Compound, Space group, Case, Theory, Remark, (+2/+1) CTL above the VBM [eV], (+2/+1) CTL below the CBM [eV]
Al2CS, "P-4m2, tetragonal", S vacancy (V_S), r2SCAN with HSE06 band edges, further charges may be stable, 0.85, 0.34